Calculated properties

Ge2O3H2 (space group R-3) was studied in r2SCAN+D3(BJ), where its effective mass of electrons equals 0.88 m₀.